## TaBiO4 in Pbcn
G0W0@r2SCAN results
calculated Eg^G₀W₀: 4.50 eV
experimental value: TaBiO4 (phase not stated): band gap 2.7 eV